First-principles data

We ran r²SCAN on N at the Σ11 (113)[1-10] symmetric tilt grain boundary in fcc Rh (interstitial, 8.35 solute atoms per nm²) and found that its minimum N-Rh distance is 1.86 Å, its Bader charge q$_{B}$ of the N impurity is -0.86 e and its normal expansion relative to the clean grain boundary is 0.51 Å.